Calculated properties

* amorphous ternary oxide containing indium and zinc in a mole ratio of 1 to 2, Zn atom (bonded to 4 O; 3.18 Å from the defect) at an O vacancy holding one H (charge -1; as H on metal; the missing O was bonded to 4 Zn; nearest metals Zn at 1.7 Å, Zn at 1.7 Å, Zn at 1.9 Å, Zn at 2.3 Å and Zn at 3.2 Å): LAK on r²SCAN geometries (remark: such values missed their lab check; a learned potential made the glass; it may ionize in a larger cell; metals trap two of the electrons, and in HSE06 such forms are almost never as stable as charge +1) zinc-67 quadrupolar coupling C_Q -21.4 MHz
* amorphous In-Ga-Zn oxide (In:Ga:Zn = 1:3:6), Zn atom (with a share of the trapped electrons; neighbours O at 2.01, 2.16 and 2.20 Å; nearest metal Zn at 2.39 Å; 2.74 Å from the defect) at interstitial H (charge -1; as a hydroxyl; nearest metals Zn at 2.3 Å, Zn at 2.5 Å, Ga at 2.6 Å, Ga at 2.6 Å and Zn at 2.7 Å): LAK on r²SCAN geometries (remark: such values missed their lab check; a learned potential made the glass; it may ionize in a larger cell; metals trap two of the electrons, and in HSE06 such forms are almost never as stable as charge +1) zinc-67 quadrupolar coupling C_Q 25.5 MHz, asymmetry η_Q of the quadrupole coupling tensor 0.79
* amorphous In-Zn oxide (In:Zn = 1:3), Zn atom (bonded to 4 O at 1.93 to 2.01 Å), defect-free, quenched sample 7: r²SCAN with semicore states (remark: such values missed their lab check; a learned potential made the glass; the sign means little, as η is near 1) zinc-67 quadrupolar coupling C_Q -16.0 MHz
* amorphous ternary oxide containing gallium and zinc in a mole ratio of 1 to 2, Zn atom (bonded to 4 O; 3.20 Å from the defect) at an O vacancy (charge +2; the missing O was bonded to 2 Ga and 2 Zn; nearest metals Zn at 2.1 Å, Ga at 2.5 Å, Ga at 2.6 Å, Ga at 2.6 Å and Zn at 2.7 Å): r2SCAN (remark: such values missed their lab check; a learned potential made the glass) zinc-67 quadrupolar coupling C_Q 15.8 MHz, asymmetry η_Q of the quadrupole coupling tensor 0.80
* amorphous Ga-Zn oxide (Ga:Zn = 1:5), Zn atom (bonded to 4 O and 1 H; to 4 O without the defect; 1.78 Å from the defect) at an O vacancy holding one H (charge +1; as H on metal; the missing O was bonded to 1 Ga and 3 Zn; nearest metals Zn at 1.9 Å, Ga at 2.0 Å, Zn at 2.0 Å, Zn at 2.4 Å and Zn at 3.1 Å): HSE06 on r²SCAN geometries (remark: such values missed their lab check; a learned potential made the glass) zinc-67 quadrupolar coupling C_Q 21.2 MHz